Formula  Space group  Method  Instantaneous local moment by DMFT [μB]  Lasting local moment by DMFT [μB]  Paramagnet's gap by DMFT [eV]
orthorhombic CrTh2N3  Immm  PBEsol+DMFT at 600 K, paramagnetic  3.19  2.90  0.0
orthorhombic MnTh2N3  Immm  PBEsol+DMFT at 600 K, paramagnetic  3.09  2.73  0.0